Calculated properties

According to r²SCAN, monoclinic Mg1 Zn2 Zr6 (space group C2/m) has an interband ε2 (0.5 eV) of 91, an interband ε2 (0.75 eV) of 65, an interband ε2 (1 eV) of 43, an interband ε2 (1.25 eV) of 35, an interband ε2 (1.5 eV) of 28 and an interband ε2 (2 eV) of 23.

At the r²SCAN level, orthorhombic Ca3 Ga9 Rh2 (space group Immm) shows a nearest neighbours (Ga–Ga) of 2.55 Å, a nearest neighbours (Rh–Ga) of 2.59 Å and a nearest neighbours (Ca–Ga) of 3.07 Å.

According to HSE, monoclinic Bi5 La1 O9 (space group Cm) has a calculated band gap of 2.3 eV.

According to r²SCAN, monoclinic La3 Li2 Pb4 (space group C2/m) has an absorption of a small sphere in water (400 to 700 nm) of 13 μm²/μm³ and an absorption of a small sphere in water (700 to 1350 nm) of 4.6 μm²/μm³.

According to r²SCAN, orthorhombic Ca3 Si3 Zn2 (space group Cmcm) has an electrons per atom (filled shells, Zn 3d) of 10, a band centre from the Fermi level (filled shells, Zn 3d) of -7.97 eV, an electrons per atom (filled shells, Si 3p) of 4.0 and a band centre from the Fermi level (filled shells, Si 3p) of -2.64 eV.

According to r2SCAN+rVV10, monoclinic Cl9 Rb2 Ta3 (space group C2/m) has a formation energy of -1.8 eV/atom.

According to r²SCAN, La3Pd4Ga7 (space group C2/m) has an interband ε2 (0.5 eV) of 82, an interband ε2 (0.75 eV) of 59, an interband ε2 (1 eV) of 49, an interband ε2 (1.25 eV) of 40, an interband ε2 (1.5 eV) of 36 and an interband ε2 (2 eV) of 22.

According to r²SCAN, orthorhombic Ca1 Ir2 La3 (space group Ibam) has a nearest neighbours (Ca–Ir) of 2.82 Å and a nearest neighbours (La–Ir) of 2.93 Å.

At the r²SCAN level, monoclinic Ir1 Na1 O6 Y2 (space group P2_1/c) shows a volume of 12 Å³/atom.

According to r²SCAN, tetragonal Ir1 Ni2 Zr1 (space group P4/mmm) has a colour CIELAB (L*) of 83, a colour CIELAB (a*) of -1, a colour CIELAB (b*) of -3 and a colour CIELAB (C*) of 3.

According to r²SCAN, monoclinic Ag1 La2 Pd1 (space group P2_1/m) has a resistivity times mean free path along worst axis of 18.1 ×10⁻¹⁶ Ω m².

At the r²SCAN level, the 99Ru Mössbauer spectrum of CoRuP (space group Pnma) shows an isomer shift against Ru metal (Ru) of -0.64 mm/s, a quadrupole coupling (Ru) of -0.34 mm/s, a field gradient Vzz (Ru) of -4.41 ×10²¹ V/m² and a field gradient's asymmetry (Ru) of 0.79.